LDA predicts that InZr7 (Fm-3m, no. 225) has an average DOS within approximately ±0.2 eV of the Fermi level of 1.412 states/eV per atom.

HISS gives Ni2Ir (P-6m2) (remark: doubtful: the cell isn't fully relaxed) an average DOS within approximately ±0.2 eV of the Fermi level of 0.360 states/eV per atom, a DOS spin polarization near EF of -27.56 % and a highest spin moment of any atom of 1.255 μB.

PBEsol gives NbPt3 (Pm-3m, no. 221) an average DOS within approximately ±0.2 eV of the Fermi level of 1.341 states/eV per atom, an average band velocity magnitude at EF of 2.549 10⁵ m/s, a modulus of rigidity (Hill average) of 89.92 GPa, a Young's modulus E in the Hill approximation of 243.7 GPa, an elastic tensor component C11 of 385.6 GPa and an elastic tensor component C12 of 228.6 GPa.

LDA predicts that NiSiSr (P4/nmm, no. 129) has an average DOS within approximately ±0.2 eV of the Fermi level of 0.582 states/eV per atom.

MS-PBEl gives AgAu3 (Pmm2, no. 25) an average DOS within approximately ±0.2 eV of the Fermi level of 0.305 states/eV per atom and an average band velocity magnitude at EF of 11.29 10⁵ m/s.

LDA gives LaYSbO2 (I4mm) an average DOS within approximately ±0.2 eV of the Fermi level of 0.159 states/eV per atom.

HISS+SOC predicts that Al4IrSi2Y (P4/mmm, no. 123) has an average DOS within approximately ±0.2 eV of the Fermi level of 0.167 states/eV per atom.

LDA gives α-Sn (Fd-3m) an average DOS within approximately ±0.2 eV of the Fermi level of 0.088 states/eV per atom.

HSE06 gives AgAl2Cu (P6_3mc, no. 186) an average DOS within approximately ±0.2 eV of the Fermi level of 0.213 states/eV per atom.

vdW-DF2 predicts that La3AuCu2 (P4/mmm) (on the lattice of La3AuZn2) (remark: doubtful) has an average DOS within approximately ±0.2 eV of the Fermi level of 1.034 states/eV per atom.

MS2 gives IrTa3 (Pm-3n, no. 223) an average DOS within approximately ±0.2 eV of the Fermi level of 0.424 states/eV per atom.

PBEsol gives NSc6Y2 (Fm-3m, no. 225) an average DOS within approximately ±0.2 eV of the Fermi level of 1.627 states/eV per atom, a modulus of rigidity (Hill average) of 13.61 GPa, a Young's modulus E in the Hill approximation of 37.30 GPa, an elastic tensor component C11 of 54.02 GPa, an elastic tensor component C12 of 45.05 GPa and an elastic tensor component C44 of 27.38 GPa.

r2SCAN+SOC gives AlMo5 (Cmmm, no. 65) an average DOS within approximately ±0.2 eV of the Fermi level of 0.569 states/eV per atom.

LDA gives Au4Si (Im-3m, no. 229) an average DOS within approximately ±0.2 eV of the Fermi level of 0.297 states/eV per atom.

LDA predicts that BaCuLaSe4 (I4mm, no. 107) has an average DOS within approximately ±0.2 eV of the Fermi level of 0.254 states/eV per atom.

r2SCAN predicts that BaGa2GeMn (P4/mmm, no. 123) has an average DOS within approximately ±0.2 eV of the Fermi level of 0.393 states/eV per atom.

HSE06 predicts that Mg2Pd3Sb (P-3m1, no. 164) has an average DOS within approximately ±0.2 eV of the Fermi level of 0.292 states/eV per atom.

TPSS gives L11 CuPt (R-3m, no. 166) (at 6 GPa) an average DOS within approximately ±0.2 eV of the Fermi level of 0.408 states/eV per atom and an average band velocity magnitude at EF of 7.688 10⁵ m/s.

PBEsol gives BGa (R3m, no. 160) an average DOS within approximately ±0.2 eV of the Fermi level of 0.216 states/eV per atom, an average band velocity magnitude at EF of 12.07 10⁵ m/s, a Drude plasma energy ħω_p averaged over directions of 9.154 eV, a Drude ħω_p (ab-plane component) of 8.493 eV, a Drude plasma energy ħω_p along the c axis of 10.35 eV and a ⟨ρλ⟩ (orientational average) of 8.364 10⁻¹⁶ Ω m².

optB86b-vdW gives CoPt8 (I4/mmm, no. 139) an average DOS within approximately ±0.2 eV of the Fermi level of 1.417 states/eV per atom, a DOS spin polarization near EF of -32.32 % and a highest spin moment of any atom of 2.063 μB.

MS-PBEl predicts that Au2CrO2 (P-3m1) (remark: doubtful) has an average DOS within approximately ±0.2 eV of the Fermi level of 0.368 states/eV per atom.

r2SCAN gives CN3TaZr3 (Amm2, no. 38) an average DOS within approximately ±0.2 eV of the Fermi level of 0.305 states/eV per atom.

r2SCAN predicts that CrIrTa2 (P4/mmm, no. 123) has an average DOS within approximately ±0.2 eV of the Fermi level of 0.656 states/eV per atom and an average band velocity magnitude at EF of 3.950 10⁵ m/s.

GAM predicts that HfNNbSi (R3m, no. 160) (remark: doubtful: it relaxed to a cell whose proportions differ from the given one's by over 8%) has an average DOS within approximately ±0.2 eV of the Fermi level of 0.793 states/eV per atom and an average band velocity magnitude at EF of 3.991 10⁵ m/s.

LDA gives Sc3AlO (P63/mmc) an average DOS within approximately ±0.2 eV of the Fermi level of 1.012 states/eV per atom.

OFR2 gives dititanium monoxide (Ti2O) (Cmcm, no. 63) an average DOS within approximately ±0.2 eV of the Fermi level of 0.402 states/eV per atom.

PBEsol predicts that BaMnSb (P4/nmm, no. 129) (remark: not the ground state) has an average DOS within approximately ±0.2 eV of the Fermi level of 0.727 states/eV per atom, a DOS spin polarization near EF of -80.78 %, a modulus of rigidity (Hill average) of 18.16 GPa, a Young's modulus E in the Hill approximation of 47.48 GPa, an elastic tensor component C11 of 81.46 GPa and an elastic tensor component C12 of 15.04 GPa.

BLYP gives CuGeZr (P4/nmm, no. 129) an average DOS within approximately ±0.2 eV of the Fermi level of 0.407 states/eV per atom.

PBEsol predicts that AlN2RuTi4 (P-6m2, no. 187) has an average DOS within approximately ±0.2 eV of the Fermi level of 0.576 states/eV per atom, a modulus of rigidity (Hill average) of 69.34 GPa, a Young's modulus E in the Hill approximation of 186.3 GPa, an elastic tensor component C11 of 379.9 GPa, an elastic tensor component C12 of 107.7 GPa and an elastic tensor component C13 of 108.7 GPa.

LDA predicts that InO2SZr4 (P-6m2, no. 187) has an average DOS within approximately ±0.2 eV of the Fermi level of 0.602 states/eV per atom.

LDA gives hexagonal close-packed metallic lead an average DOS within approximately ±0.2 eV of the Fermi level of 0.518 states/eV per atom and an average band velocity magnitude at EF of 12.29 10⁵ m/s.

PBEsol gives Fe2Pt (Fd-3m, no. 227) an average DOS within approximately ±0.2 eV of the Fermi level of 0.743 states/eV per atom, a DOS spin polarization near EF of -0.47 % and a highest spin moment of any atom of 2.303 μB.